Simulation summary

- Ru(hfac)2(CO)2 adsorbed on Ru(0001), hfac: hexafluoroacetylacetonate: detailed balance with unit sticking on rev-vdW-DF2 (remark: this method missed its lab check on binding energies) log10 of the desorption rate constant in s⁻¹ (200 °C) -15.2, log10 of the desorption rate constant in s⁻¹ (300 °C) -8.8, log10 of the desorption rate constant in s⁻¹ (400 °C) -4.4
- gaseous Ru(dmbd)(CO)2⁺, doublet, cation of: dicarbonyl(2,3-dimethylbutadiene)ruthenium: ωB97X-D3(BJ) shortest Ru-C distance (center to ligand) 1.956 Å, longest Ru-C distance (center to ligand) 2.254 Å, C-Ru-C angle 94 degrees, C-Ru-dmbd angle 133 degrees
- In2PdLa [Cmcm, No. 63], r2SCAN structure, axes a < c < b: LAK ballistic conductance per area (across the (111) plane) 0.419 ×10¹⁵ S/m²
- C2H5 on γ-phase TiAl(110) with Al termination, 1.37 nm² cell: optB88-vdW//rev-vdW-DF2 (remark: not checked against measurements; the surface itself rearranges) mean formation energy per adsorbate (2.2 per nm², against CH4(g) and H2(g)) 1.13 eV, mean formation energy per adsorbate (2.9 per nm², against CH4(g) and H2(g)) 1.09 eV, mean formation energy per adsorbate (3.7 per nm², against CH4(g) and H2(g)) 1.08 eV, mean formation energy per adsorbate (4.4 per nm², against CH4(g) and H2(g)) 1.08 eV, mean formation energy per adsorbate (5.1 per nm², against CH4(g) and H2(g)) 1.09 eV, mean formation energy per adsorbate (5.8 per nm², against CH4(g) and H2(g)) 1.12 eV
- wurtzite-type Al0.67Sc0.33N(0001) capacitor with Al-terminated RuAl(001) electrodes at zero bias, 8 cation planes thick, ordered alloy with zigzag chains of the rarer cation, CsCl-type RuAl strained to fit the film, abrupt single-domain model: r²SCAN+rVV10 (remark: not checked against measurements; the electrode is strained by up to 5.5%) out-of-plane zero-field polarization of the structure in the film's middle (counted from the layered hexagonal structure) 106.6 μC/cm², electric displacement field in the film's middle 106.7 μC/cm², out-of-plane strain in the film's middle (relative to the bulk at the same in-plane lattice) 0.1 %
- Al(CH2CHCH2)–N(CH3)2 bond cleavage in adsorbed Al(CH2CHCH2)(N(CH3)2), leaving Al(CH2CHCH2)* and N(CH3)2*, on the Al/Co-terminated (110) surface of CoAl: RPBE//rev-vdW-DF2 activation barrier from the adsorbed reactant 0.88 eV
- clean Ge(001)-(2×1) apart from the reaction site, reaction Cl* + H* → HCl(g) (recombinative desorption) at neighbouring atoms of two dimers in one row (Ge-Cl and Sn-H), 2.56 nm² cell: RPBE//r²SCAN+rVV10 (remark: r2SCAN+rVV10 missed its lab check on barriers) activation barrier 0.96 eV, reverse barrier (from the adsorbed products) 0.21 eV, overall barrier (largest rise from any state to a later one, desorption included) 0.96 eV
- amorphous carbon-doped silicon oxide (SiCOH) with a methyl/Si molar ratio of unity (represented by Si22C22O33H66), one H2O molecule, at one cell's bottleneck, centred 1.71 Å from the nearest atom of the undisturbed glass, closest contact H to O 1.87 Å: transition-state theory on r²SCAN+rVV10 (remark: not checked against measurements; the glass is a bond-switching model; a lower path may be missing; uncertain by an order of magnitude or more; a real film may be far more permeable) log10 of the permeability in mol/(m s Pa) (that cell's, dilute gas, 200 °C) -14.4, log10 of the permeability in mol/(m s Pa) (that cell's, dilute gas, 400 °C) -14.5